{"compound": "Cu3ZrO4", "space_group": "C2/m", "method": "r2SCAN+U", "crystallographic density Dx [g/cm3]": 5.47, "E_compound − E_competing phases [meV atom⁻¹]": 95}
{"compound": "ScZr3MoTc7", "space_group": "Pmm2", "method": "r²SCAN", "crystallographic density Dx [g/cm3]": 9.26, "E_compound − E_competing phases [meV atom⁻¹]": 77, "E_coh per atom [eV/atom]": 6.14, "N(EF) [per eV per atom]": 0.56}
{"compound": "Zr2B2N", "space_group": "P-6m2", "method": "r²SCAN", "crystallographic density Dx [g/cm3]": 6.59, "E_compound − E_competing phases [meV atom⁻¹]": 38, "E_coh per atom [eV/atom]": 7.09, "N(EF) [per eV per atom]": 0.20}
{"compound": "WO2", "space_group": "Pbcn", "method": "r2SCAN+rVV10", "crystallographic density Dx [g/cm3]": 11.05, "E_compound − E_competing phases [meV atom⁻¹]": 51, "E_coh per atom [eV/atom]": 6.80, "N(EF) [per eV per atom]": 0.18, "observed": "WO2 (P21/c): density = 11.05 g/cm³, cohesive energy = 6.71 eV per atom (heats of formation)"}
{"compound": "AgNb6S8", "space_group": "P-6", "method": "PBEsol", "crystallographic density Dx [g/cm3]": 5.92, "N(EF) [per eV per atom]": 0.43}
{"compound": "Ga3SiTe2", "space_group": "R3m", "method": "r2SCAN+D4", "crystallographic density Dx [g/cm3]": 5.02, "E_compound − E_competing phases [meV atom⁻¹]": 106, "N(EF) [per eV per atom]": 0.25}
{"compound": "TlMg2SbO6", "space_group": "R3", "method": "r2SCAN+rVV10", "crystallographic density Dx [g/cm3]": 6.82, "E_compound − E_competing phases [meV atom⁻¹]": 7}
{"compound": "NaCo2As2", "space_group": "I4/mmm", "method": "r²SCAN", "crystallographic density Dx [g/cm3]": 5.72, "E_compound − E_competing phases [meV atom⁻¹]": -6, "E_coh per atom [eV/atom]": 3.55, "N(EF) [per eV per atom]": 0.39}
{"compound": "Sb2O3", "space_group": "Fd-3m", "method": "r2SCAN+rVV10", "crystallographic density Dx [g/cm3]": 5.67, "E_compound − E_competing phases [meV atom⁻¹]": -32, "E_coh per atom [eV/atom]": 4.27, "observed": "density = 5.5 g/cm³ (senarmontite, 298 K); Sb2O3 (phase not stated): cohesive energy = 4.14 eV per atom (heats of formation)"}
{"compound": "rhombohedral Sb2Se3", "method": "r2SCAN+rVV10", "crystallographic density Dx [g/cm3]": 5.87, "E_compound − E_competing phases [meV atom⁻¹]": 17, "E_coh per atom [eV/atom]": 3.01, "observed": "Sb2Se3 (Pnma): cohesive energy = 2.82 eV per atom (heats of formation); Sb2Se3 (orthorhombic, Pnma): density = 5.81 g/cm³"}
{"compound": "Si3C4", "space_group": "Pna2_1", "method": "r²SCAN", "crystallographic density Dx [g/cm3]": 2.07, "E_compound − E_competing phases [meV atom⁻¹]": 1112, "E_coh per atom [eV/atom]": 5.50}
{"compound": "KP3", "space_group": "P1", "method": "LAK", "crystallographic density Dx [g/cm3]": 1.93, "E_compound − E_competing phases [meV atom⁻¹]": 22}
{"compound": "Ca2FeOsO6", "space_group": "Cm", "method": "r2SCAN+U", "crystallographic density Dx [g/cm3]": 6.13}
{"compound": "CuBe2BS4", "space_group": "I-4", "method": "r2SCAN+rVV10", "crystallographic density Dx [g/cm3]": 3.22, "E_compound − E_competing phases [meV atom⁻¹]": 40, "E_coh per atom [eV/atom]": 4.61}
{"compound": "TaVIr2Si2", "space_group": "P-4m2", "method": "r²SCAN", "crystallographic density Dx [g/cm3]": 11.33, "E_compound − E_competing phases [meV atom⁻¹]": 69, "E_coh per atom [eV/atom]": 6.81}
{"compound": "Cs4Cu2Cd5S8", "space_group": "C2", "method": "r²SCAN", "crystallographic density Dx [g/cm3]": 4.72, "E_compound − E_competing phases [meV atom⁻¹]": 30, "E_coh per atom [eV/atom]": 3.02}